First-principles data

Crystal; Space group; Functional; Density [g/cm³]; Energy above competing phases [meV/atom]; Cohesive energy [eV/atom]; States at Fermi level [per eV per atom]
rhombohedral BiSc6O12; R-3; r2SCAN; 4.98; 73; 6.33; 0.38